Within DFT (PBEsol), antipolar orthorhombic (Pbca) Hf0.75Zr0.25O2 with La on 6.25% of the cation sites and compensating vacancies on 1.56% of the O sites (stress-free, one quasi-random Hf23Zr7La2O63 cell) (remark: not checked against measurements) is found to have a calculated energy band gap (counting any defect levels) of 3.64 eV.

Within HSE06 on r2SCAN+rVV10 geometries, a parallel bilayer of GaSe in AbbA BccB stacking (at -4% biaxial strain, sites lettered from the bottom, anions in capitals) (remark: not checked against measurements) is found to have a calculated energy band gap of 2.87 eV.